Calculated properties

When O substituting for N in hafnium indium nitride Hf2InN [R-3m] (substituted fraction x = 1/7) is calculated with PBEsol, the DOS near EF (about ±0.4 eV) is 0.384 states/eV per atom.